Computed values

LDA run on Ta3Mo2 (I4/mmm), Pb substituting for Mo, 1 in 10 finished: density of states N(E) averaged over approximately EF ± 0.4 eV = 0.714 states/eV per atom
PBEsol run on Pt2Ca (P63/mmc, hexagonal), neutral calcium-on-platinum antisite defect (site 1 of 2), 36-atom supercell finished: density of states N(E) averaged over approximately EF ± 0.4 eV = 0.537 states/eV per atom
MS-B86bl run on NbTa3C2N2 (P3m1, trigonal), neutral carbon-on-nitrogen antisite defect (next to 4 Ta), 32-atom supercell finished: density of states N(E) averaged over approximately EF ± 0.4 eV = 0.560 states/eV per atom
PBEsol run on Zr2Co6B (Fm-3m), neutral B vacancy, 36-atom cell finished: density of states N(E) averaged over approximately EF ± 0.4 eV = 0.961 states/eV per atom, near-EF spin polarization = -36.64 %, total spin magnetic moment of the cell = 12.69 μB, highest spin moment of any atom = 0.883 μB
HSEsol run on Ti2HfN (Cmmm, orthorhombic) finished: density of states N(E) averaged over approximately EF ± 0.4 eV = 0.324 states/eV per atom
PBEsol run on Fe8Ir (I4/mmm, tetragonal) (remark: doubtful) finished: density of states N(E) averaged over approximately EF ± 0.4 eV = 1.407 states/eV per atom, near-EF spin polarization = -1.77 %, highest spin moment of any atom = 1.292 μB
r2SCAN+rVV10 run on PbSnCd2As2Sb2 (P1, triclinic) finished: density of states N(E) averaged over approximately EF ± 0.4 eV = 0.091 states/eV per atom
LDA run on Hf3Te2 (I4/mmm, tetragonal), substitutional copper on the hafnium site (13-fold site), 1/15 substitution finished: density of states N(E) averaged over approximately EF ± 0.4 eV = 0.614 states/eV per atom
r2SCAN+rVV10 run on Nb3Ta5C2N2 (P3m1, trigonal), substitutional hafnium on the niobium site (site 1 of 3), 1/12 substitution finished: density of states N(E) averaged over approximately EF ± 0.4 eV = 0.355 states/eV per atom
r2SCAN-L run on NbRu3Si2 (P4/mmm) (remark: doubtful) finished: density of states N(E) averaged over approximately EF ± 0.4 eV = 0.545 states/eV per atom
HSE06 run on A15 triniobium aluminide (Pm-3n, cubic), substitutional lithium on the aluminum site, 25% Li doping finished: density of states N(E) averaged over approximately EF ± 0.4 eV = 0.964 states/eV per atom
HSE06 run on Ga2S2Te, substitutional arsenic on the tellurium site in a sheet, 1/12 substitution finished: density of states N(E) averaged over approximately EF ± 0.4 eV = 0.163 states/eV per atom
LDA run on Ge5Si2C (Pm, monoclinic) finished: density of states N(E) averaged over approximately EF ± 0.4 eV = 0.105 states/eV per atom
PBEsol run on TiMoCN (P-3m1), neutral Ti vacancy (next to 6 N), 32-atom cell finished: density of states N(E) averaged over approximately EF ± 0.4 eV = 0.399 states/eV per atom
HSE06 run on Pd7Ta (C2/m, monoclinic), neutral palladium vacancy (next to 12 Pd), 32-atom supercell finished: density of states N(E) averaged over approximately EF ± 0.4 eV = 0.316 states/eV per atom
PBEsol run on Ta2SiGe (Pmm2), neutral Ta-on-Si antisite, 32-atom cell finished: density of states N(E) averaged over approximately EF ± 0.4 eV = 0.438 states/eV per atom
HSE06 run on ScB2C (Pmma, orthorhombic), substitutional phosphorus on the carbon site, 1/8 substitution finished: density of states N(E) averaged over approximately EF ± 0.4 eV = 0.179 states/eV per atom
PBEsol run on metallic silver (Ag) (Fm-3m, cubic), substitutional germanium, 1/27 substitution (remark: doubtful) finished: density of states N(E) averaged over approximately EF ± 0.4 eV = 0.278 states/eV per atom
r2SCAN run on infinite-layer CuCaO2, substitutional lutetium on the calcium site, 1/8 substitution finished: density of states N(E) averaged over approximately EF ± 0.4 eV = 0.162 states/eV per atom
HSE06 run on TaNbPt6 (Pmm2) finished: density of states N(E) averaged over approximately EF ± 0.4 eV = 0.405 states/eV per atom
r2SCAN run on Ta5HfC6 (P-3m1, trigonal), neutral hafnium vacancy, 48-atom supercell finished: density of states N(E) averaged over approximately EF ± 0.4 eV = 0.277 states/eV per atom
WC run on MoNaO2 (P-1, triclinic), substitutional tantalum on the molybdenum site (site 2 of 2), 1/8 substitution finished: density of states N(E) averaged over approximately EF ± 0.4 eV = 0.158 states/eV per atom
SCAN+rVV10 run on Ga5Al7 (C2/m), neutral Ga vacancy (next to 8 Al and 4 Ga), 36-atom cell finished: density of states N(E) averaged over approximately EF ± 0.4 eV = 0.393 states/eV per atom
WC run on body-centered cubic gold, substitutional beryllium, 1/32 substitution finished: density of states N(E) averaged over approximately EF ± 0.4 eV = 0.251 states/eV per atom